Computed values

In experiments on LuPO4 (I41/amd), the band gap is 8.3 eV. zircon-type LuPO4 [I41/amd] was studied in HSE06, where its theoretical direct gap Eg^dir equals 8.00 eV.
Within PBEsol, Pb2InPaS6 [P21/c] is found to have a theoretical density of 6.56 g/cm^3 and a signed distance to the hull of all other phases (positive above) of 42 meV atom⁻¹.
In the lab, ZnO (P63mc) shows a thermal conductivity of 54 W/(m K) (single crystal, along c, 300 K). wurtzite ZnO [P63mc] (temperature: 300) was studied in HSE06, where its lattice part of the thermal conductivity parallel to c at room temperature (Boltzmann transport theory, HSE06 hybrid DFT) equals 58.83 W m⁻¹ K⁻¹.
CoNb2B2 [Immm] was studied in r2SCAN, where its theoretical density equals 7.99 g/cm^3, its crystal binding energy relative to isolated atoms equals 6.63 eV per atom and its Fermi-level density of states equals 0.448 per eV per atom.
Within r2SCAN, the (0001) surface plane of Ti2ScB6 [P6/mmm] is found to have a surface energy per unit area of 3.88 J/m2.
ordered AgCdGa0.5Al0.5Te1.5Se1.5 [P1] was studied in r2SCAN with the gap of HSE06, with independent particles, where its film extinction coefficient at 248 nm equals 1.60 and its thin-film refractive index (n) at λ = 248 nm equals 2.82.
AlZn4Cu5 [R-3m] was studied in r2SCAN, where its ΔEf equals -0.14 eV per atom.
USr3O6 [P2_1/c] (temperature: 300) was studied in Boltzmann equation in the hybrid HSE06, where its mean phonon thermal conductivity at room temperature from Boltzmann transport with the HSE06 hybrid functional equals 1.64 W m⁻¹ K⁻¹, its LTC in the most thermally resistive direction at room temperature from the phonon Boltzmann equation at the HSE06 level equals 1.58 W m⁻¹ K⁻¹, its κL anisotropy (max/min) at room temperature from the HSE06 phonon BTE equals 1.07, its mean fractional phonon linewidth ⟨Γ/ω⟩ at room temperature from HSE06 equals 5.6 % and its proportion of lattice thermal conductivity due to interband phonon tunnelling at room temperature (Boltzmann transport, HSE06) equals 28.71 %.
The (10-11) surface plane of OsMn2N [P-6m2] (NM calculation) was studied in r2SCAN, where its surface energy per unit area equals 3.52 J/m2.
LaBi3Ge3Se9S3 [R3c] was studied in r2SCAN, where its theoretical density equals 5.27 g/cm^3, its signed distance to the hull of all other phases (positive above) equals 163 meV atom⁻¹ and its crystal binding energy relative to isolated atoms equals 3.35 eV per atom.
IrTe3 [Pca2_1] was studied in r2SCAN+rVV10, where its shear modulus equals 49 GPa and its E equals 121 GPa.
Within r2SCAN, Mn10Co3N13 [R3m] is found to have a bulk modulus K of 203 GPa.
Within r2SCAN, AlCo4Mn2Nb [P4/mmm] is found to have a ΔEf of -0.30 eV per atom.
Within r2SCAN+rVV10, the (010) surface plane of TlCsGe2Te4 [P2_1/c] is found to have a surface energy per unit area of 0.26 J/m2.
Within r2SCAN, ZnSi4C3N2 [I-4m2] is found to have a volume per atom of 10.3 Å³ per atom.
Within r2SCAN, Sn23O44 [C2/m] is found to have a theoretical Kane energy at the minimum direct band gap of 0.22 eV.